First-principles data

TaWMo [I4mm], (100) surface, 7.9 Å film
functional: EAM (force field)
surface energy: 2.64 J/m2

B1 lead(II) selenide, (001)-oriented surface, film 6.1 angstroms in thickness
functional: PBE
ionization potential: 4.26 eV

cubic strontium difluoride [Fm-3m], (110)-oriented surface, film 8.2 angstroms in thickness
functional: PBEsol
ionization potential: 6.61 eV
measured: SrF2 (Fm-3m): ionisation energy = 10.96 eV (printed as work function, Fermi energy plus half the gap)

GaAl3As4 [Pm]
functional: PET-MAD-S 1.6 (machine-learned potential)
shear modulus (Hill average): 39.71 GPa
Young's modulus (Hill average): 99.72 GPa
Poisson's ratio (Hill average): 0.256
Vickers hardness (empirical estimate): 5.996 GPa
longitudinal speed of sound in a polycrystal: 5.446 km/s
transverse speed of sound in a polycrystal: 3.121 km/s

RhPd, film with its surfaces parallel to the (110) planes, film thickness ~8 Å, {100}-oriented with respect to the parent cubic axes, Pt in place of the outermost Pd
functional: WC
work function: 5.35 eV

Ru2Cl3Br3 [Pm]
functional: PBE+D3(BJ)
lattice constant a: 6.296 Å
lattice constant b: 5.731 Å
lattice constant c: 10.86 Å

As4S3Se3 [Cm], 2D form, 3-layer
functional: LDA
remark: doubtful
electron affinity: 4.53 eV

Ca2Sn2SiGeO10 [C2]
functional: PBEsol
remark: doubtful
hole mass (harmonic mean over directions): 2.523 m_e